According to DFT-r2SCAN, Si3Ge (P-4m2) with As on 2.08% of the Si sites (7.5×10²⁰ cm⁻³) (ordered alloy, periodic array of neutral dopants, site beside 2 Si and 2 Ge, at the undoped r2SCAN lattice, site symmetry mm2, no spin-orbit coupling) (remark: the same calculation in HSE06 missed its lab check; another form is close in energy, and other methods may prefer it; the sampled k-points may miss some valleys) has a Fermi level above the valence band edge of 0.935 eV, an optical effective mass of the electrons of 0.453 m_e and a unscreened plasma energy of 1.51 eV. At the DFT-r2SCAN level, bulk Ge (Fd-3m) containing Bi_Ge defects at a site fraction of 1.56% (6.8×10²⁰ cm⁻³) (periodic array of neutral dopants, at the undoped r2SCAN lattice, no spin-orbit coupling, conduction band edge taken at L) (remark: the same calculation in HSE06 missed its lab check; the sampled k-points may miss some valleys) shows a Fermi level above the valence band edge of 0.817 eV, a rise of the absorption edge of 0.463 eV, an optical effective mass of the electrons of 0.172 m_e and a unscreened plasma energy of 2.34 eV. At the LAK on r2SCAN geometries level, GaN (P63mc) with Si on 6.25% of the Ga sites (2.7×10²¹ cm⁻³) (periodic array of neutral dopants, at the undoped r2SCAN lattice, no spin-orbit coupling) (remark: the same calculation in HSE06 missed its lab check; the Fermi level is uncertain) shows a Fermi level above the valence band edge of 4.401 eV and a rise of the absorption edge of 2.017 eV. According to LAK on r2SCAN geometries, InP (F-43m) with 6.25% of the P atoms replaced by Se (1.2×10²¹ cm⁻³) (periodic array of neutral dopants, at the undoped r2SCAN+rVV10 lattice, no spin-orbit coupling) (remark: the same calculation in HSE06 missed its lab check; the sampled k-points may miss some valleys) has a Fermi level above the valence band edge of 2.464 eV, a rise of the absorption edge of 0.964 eV, an optical effective mass of the electrons of 0.323 m_e and a unscreened plasma energy of 2.29 eV. According to DFT-r2SCAN, InAs (F-43m) at a substitutional Sn doping level of 6.6×10²⁰ cm⁻³ (In-site dopant fraction x = 3.7%) (periodic array of neutral dopants, at the undoped r2SCAN+rVV10 lattice, no spin-orbit coupling) (remark: the same calculation in HSE06 missed its lab check; the band is ill-defined at some k-points; the Fermi level is uncertain; the sampled k-points may miss some valleys) has a Fermi level above the valence band edge of 1.432 eV and a rise of the absorption edge of 1.408 eV. According to LAK on r2SCAN geometries, heavily germanium-doped β-Ga2O3 (C2/m) with dopants occupying 4.17% of the gallium sites (1.6×10²¹ atoms/cm³) (periodic array of neutral dopants, site beside 4 O, at the undoped r2SCAN lattice, site symmetry m, no spin-orbit coupling) (remark: the same calculation in HSE06 missed its lab check; another form is close in energy, and other methods may prefer it) has a Fermi level above the valence band edge of 4.451 eV, a rise of the absorption edge of 1.219 eV, an optical effective mass of the electrons of 0.485 m_e and a unscreened plasma energy of 2.12 eV. According to HSE06 on r2SCAN geometries, GaN (P63mc) with Se on 2.78% of the N sites (1.2×10²¹ cm⁻³) (periodic array of neutral dopants, at the undoped r2SCAN lattice, no spin-orbit coupling) (remark: this method missed its lab check) has a Fermi level above the valence band edge of 4.394 eV, a rise of the absorption edge of 1.394 eV, an optical effective mass of the electrons of 0.443 m_e and a unscreened plasma energy of 1.95 eV. According to LAK on r2SCAN geometries, R3m-structured InGaZnO4 with 7.7×10²⁰ Zr atoms per cubic centimeter in place of 6.25% of its Zn atoms (crystal with Ga and Zn in separate layers, periodic array of neutral dopants, at the undoped r2SCAN lattice, no spin-orbit coupling) (remark: the same calculation in HSE06 missed its lab check) has a Fermi level above the valence band edge of 3.409 eV, a rise of the absorption edge of 1.453 eV, an optical effective mass of the electrons of 0.501 m_e and a unscreened plasma energy of 2.05 eV. At the DFT-r2SCAN level, InGaZnO4 (R3m) with Ge on 11.1% of the Ga sites (1.4×10²¹ cm⁻³) (crystal with Ga and Zn in separate layers, periodic array of neutral dopants, at the undoped r2SCAN lattice, no spin-orbit coupling) (remark: the same calculation in HSE06 missed its lab check) shows a Fermi level above the valence band edge of 3.010 eV, a rise of the absorption edge of 1.273 eV, an optical effective mass of the electrons of 0.464 m_e and a unscreened plasma energy of 2.01 eV. According to HSE06 on r2SCAN geometries, InAs (F-43m) at a substitutional S doping level of 6.6×10²⁰ cm⁻³ (As-site dopant fraction x = 3.7%) (periodic array of neutral dopants, at the undoped r2SCAN+rVV10 lattice, no spin-orbit coupling) (remark: this method missed its lab check; the Fermi level is uncertain; the sampled k-points may miss some valleys) has a Fermi level above the valence band edge of 1.748 eV and a rise of the absorption edge of 1.476 eV. At the TASK on r2SCAN geometries level, cerium-doped R3m InGaZnO4 with a dopant concentration of 3.1×10²¹ cm⁻³ (25% of the indium sites) (crystal with Ga and Zn in separate layers, periodic array of neutral dopants, at the undoped r2SCAN lattice, no spin-orbit coupling) (remark: the same calculation in HSE06 missed its lab check; dopant states pin the Fermi level, so the carrier count is an estimate) shows a Fermi level above the valence band edge of 3.565 eV and a rise of the absorption edge of 0.900 eV. According to TASK on r2SCAN geometries, substitutional Si_(1−x)Sb_x (Fd-3m, x = 3.12%, [Sb] = 1.5×10²¹ cm⁻³) (periodic array of neutral dopants, at the undoped r2SCAN lattice, no spin-orbit coupling) (remark: the same calculation in HSE06 missed its lab check) has a Fermi level above the valence band edge of 1.348 eV, an optical effective mass of the electrons of 0.356 m_e and a unscreened plasma energy of 2.45 eV. According to DFT-r2SCAN, the 4H polytype of SiC (P6₃mc) in which arsenic occupies 0.781% of the silicon sites (3.8×10²⁰ dopants per cm³) (periodic array of neutral dopants, site beside 4 C (quasi-cubic), at the undoped r2SCAN lattice, site symmetry 3m, no spin-orbit coupling) (remark: the same calculation in HSE06 missed its lab check; another form is close in energy, and other methods may prefer it; the Fermi level is uncertain) has a Fermi level above the valence band edge of 2.784 eV. At the HSE06 on r2SCAN geometries level, P63mc ZnO containing 1.2×10²¹ cm⁻³ of Y_Zn substitutional defects (2.78% of Zn sites) (periodic array of neutral dopants, at the undoped r2SCAN lattice, no spin-orbit coupling) (remark: this method missed its lab check) shows a Fermi level above the valence band edge of 3.627 eV, a rise of the absorption edge of 1.258 eV, an optical effective mass of the electrons of 0.439 m_e and a unscreened plasma energy of 1.92 eV. According to DFT-r2SCAN, monoclinic Ga2O3 (β phase, C2/m) with a substitutional F density of 9.5×10²⁰/cm³ (1.67% of the O lattice sites) (periodic array of neutral dopants, site beside 3 Ga (1 of them tetrahedral), at the undoped r2SCAN lattice, site symmetry m, no spin-orbit coupling) (remark: the same calculation in HSE06 missed its lab check; another form is close in energy, and other methods may prefer it) has a Fermi level above the valence band edge of 3.942 eV, a rise of the absorption edge of 0.983 eV, an optical effective mass of the electrons of 0.427 m_e and a unscreened plasma energy of 1.75 eV. According to DFT-r2SCAN, heavily Al-doped ZnO (P6₃mc) at a doping level of 5.9×10²⁰ cm⁻³ (1.39% of Zn replaced) (periodic array of neutral dopants, at the undoped r2SCAN lattice, no spin-orbit coupling) (remark: the same calculation in HSE06 missed its lab check) has a Fermi level above the valence band edge of 2.096 eV, a rise of the absorption edge of 0.952 eV, an optical effective mass of the electrons of 0.396 m_e and a unscreened plasma energy of 1.43 eV. According to TASK on r2SCAN geometries, monoclinic Ga2O3 (β phase, C2/m) with a substitutional Si density of 9.5×10²⁰/cm³ (2.5% of the Ga lattice sites) (periodic array of neutral dopants, site beside 4 O, at the undoped r2SCAN lattice, no spin-orbit coupling) (remark: the same calculation in HSE06 missed its lab check) has a Fermi level above the valence band edge of 4.994 eV, a rise of the absorption edge of 0.947 eV, an optical effective mass of the electrons of 0.441 m_e and a unscreened plasma energy of 1.73 eV. At the HSE06 on r2SCAN geometries level, SnO2 (P42/mnm) with Ta on 6.25% of the Sn sites (1.7×10²¹ cm⁻³) (periodic array of neutral dopants, at the undoped r2SCAN lattice, no spin-orbit coupling) (remark: this method missed its lab check; the Fermi level is uncertain) shows a Fermi level above the valence band edge of 4.388 eV and a rise of the absorption edge of 1.797 eV. According to HSE06 on r2SCAN geometries, 3C-SiC:N (F-43m, [N] = 1.8×10²¹ cm⁻³, 3.7% of C sites) (periodic array of neutral dopants, at the undoped r2SCAN lattice, no spin-orbit coupling) (remark: this method missed its lab check) has a Fermi level above the valence band edge of 2.887 eV, an optical effective mass of the electrons of 0.368 m_e and a unscreened plasma energy of 2.59 eV. At the TASK on r2SCAN geometries level, the 4H polytype of SiC (P6₃mc) in which phosphorus occupies 1.56% of the carbon sites (7.6×10²⁰ dopants per cm³) (periodic array of neutral dopants, site beside 4 Si (hexagonal), at the undoped r2SCAN lattice, site symmetry 3m, no spin-orbit coupling) (remark: the same calculation in HSE06 missed its lab check; another form is close in energy, and other methods may prefer it) shows a Fermi level above the valence band edge of 3.204 eV, an optical effective mass of the electrons of 0.401 m_e and a unscreened plasma energy of 1.61 eV. At the TASK on r2SCAN geometries level, In2O3 (space group Ia-3) with 4.17% of the O atoms replaced by Cl (1.9×10²¹ cm⁻³) (periodic array of neutral dopants, at the undoped r2SCAN lattice, no spin-orbit coupling) (remark: the same calculation in HSE06 missed its lab check) shows a Fermi level above the valence band edge of 4.217 eV, a rise of the absorption edge of 1.582 eV, an optical effective mass of the electrons of 0.465 m_e and a unscreened plasma energy of 2.38 eV. At the HSE06 on r2SCAN geometries level, heavily chlorine-doped β-Ga2O3 (C2/m) with dopants occupying 5.56% of the oxygen sites (3.2×10²¹ atoms/cm³) (periodic array of neutral dopants, site beside 3 Ga (1 of them tetrahedral), at the undoped r2SCAN lattice, no spin-orbit coupling) (remark: this method missed its lab check) shows a Fermi level above the valence band edge of 5.782 eV, a rise of the absorption edge of 1.656 eV, an optical effective mass of the electrons of 0.573 m_e and a unscreened plasma energy of 2.76 eV. According to LAK on r2SCAN geometries, SiGe (F-43m) with Sb on 1.56% of the Ge sites (3.7×10²⁰ cm⁻³) (ordered alloy, periodic array of neutral dopants, at the undoped r2SCAN lattice, no spin-orbit coupling) (remark: the same calculation in HSE06 missed its lab check) has a Fermi level above the valence band edge of 1.240 eV, an optical effective mass of the electrons of 0.339 m_e and a unscreened plasma energy of 1.22 eV. At the LAK on r2SCAN geometries level, In2O3 in the Ia-3 structure with 3.12% substitution of In by Sb (9.5×10²⁰ cm⁻³) (periodic array of neutral dopants, site beside 6 O, at the undoped r2SCAN lattice, site symmetry -3, no spin-orbit coupling) (remark: the same calculation in HSE06 missed its lab check; another form is close in energy, and other methods may prefer it; the Fermi level is uncertain) shows a Fermi level above the valence band edge of 3.416 eV and a rise of the absorption edge of 1.528 eV. According to DFT-r2SCAN, P-substituted Si3Ge (P-4m2 host, 3.12% P occupancy of the Ge sites, 3.8×10²⁰ dopants per cm³) (ordered alloy, periodic array of neutral dopants, at the undoped r2SCAN lattice, no spin-orbit coupling) (remark: the same calculation in HSE06 missed its lab check; the sampled k-points may miss some valleys) has a Fermi level above the valence band edge of 0.811 eV, an optical effective mass of the electrons of 0.438 m_e and a unscreened plasma energy of 1.09 eV. At the HSE06 on r2SCAN geometries level, heavily fluorine-doped β-Ga2O3 (C2/m) with dopants occupying 2.78% of the oxygen sites (1.6×10²¹ atoms/cm³) (periodic array of neutral dopants, site beside 3 Ga (1 of them tetrahedral), at the undoped r2SCAN lattice, site symmetry m, no spin-orbit coupling) (remark: this method missed its lab check; another form is close in energy, and other methods may prefer it) shows a Fermi level above the valence band edge of 5.323 eV, a rise of the absorption edge of 1.198 eV, an optical effective mass of the electrons of 0.453 m_e and a unscreened plasma energy of 2.20 eV. At the LAK on r2SCAN geometries level, R3m-structured InGaZnO4 with 7.7×10²⁰ Sn atoms per cubic centimeter in place of 6.25% of its Ga atoms (crystal with Ga and Zn in separate layers, periodic array of neutral dopants, at the undoped r2SCAN lattice, no spin-orbit coupling) (remark: the same calculation in HSE06 missed its lab check) shows a Fermi level above the valence band edge of 2.843 eV, a rise of the absorption edge of 0.873 eV, an optical effective mass of the electrons of 0.393 m_e and a unscreened plasma energy of 1.64 eV. According to LAK on r2SCAN geometries, SnO2 (P42/mnm) doped on the O site at an atomic ratio F/(F+O) of 2.08% (1.1×10²¹ cm⁻³) (periodic array of neutral dopants, at the undoped r2SCAN lattice, no spin-orbit coupling) (remark: the same calculation in HSE06 missed its lab check) has a Fermi level above the valence band edge of 3.364 eV, a rise of the absorption edge of 1.362 eV, an optical effective mass of the electrons of 0.413 m_e and a unscreened plasma energy of 1.96 eV. At the DFT-r2SCAN level, GaN (P63mc) with O on 1.39% of the N sites (6.1×10²⁰ cm⁻³) (periodic array of neutral dopants, at the undoped r2SCAN lattice, no spin-orbit coupling) (remark: the same calculation in HSE06 missed its lab check) shows a Fermi level above the valence band edge of 3.207 eV, a rise of the absorption edge of 1.002 eV, an optical effective mass of the electrons of 0.378 m_e and a unscreened plasma energy of 1.49 eV. At the LAK on r2SCAN geometries level, antimony-doped R3m InGaZnO4 with a dopant concentration of 1.4×10²¹ cm⁻³ (11.1% of the zinc sites) (crystal with Ga and Zn in separate layers, periodic array of neutral dopants, at the undoped r2SCAN lattice, no spin-orbit coupling) (remark: the same calculation in HSE06 missed its lab check) shows a Fermi level above the valence band edge of 3.541 eV, a rise of the absorption edge of 1.574 eV, an optical effective mass of the electrons of 0.516 m_e and a unscreened plasma energy of 1.91 eV. At the TASK on r2SCAN geometries level, 3C-SiC:Bi (F-43m, [Bi] = 3.0×10²¹ cm⁻³, 6.25% of Si sites) (periodic array of neutral dopants, at the undoped r2SCAN lattice, no spin-orbit coupling) (remark: the same calculation in HSE06 missed its lab check) shows a Fermi level above the valence band edge of 2.964 eV, an optical effective mass of the electrons of 0.397 m_e and a unscreened plasma energy of 3.24 eV. According to TASK on r2SCAN geometries, GaN (P63mc) with Sn on 1.39% of the Ga sites (6.1×10²⁰ cm⁻³) (periodic array of neutral dopants, at the undoped r2SCAN lattice, no spin-orbit coupling) (remark: the same calculation in HSE06 missed its lab check) has a Fermi level above the valence band edge of 3.767 eV, a rise of the absorption edge of 0.911 eV, an optical effective mass of the electrons of 0.391 m_e and a unscreened plasma energy of 1.47 eV.